DFT results

crystal  space group  functional  formation energy from the elements [eV/atom]
orthorhombic Hg₄TaCl₆  Cmcm  r2SCAN+rVV10  -1.1
fluorite-type RhH₂  -  r2SCAN+rVV10  0.0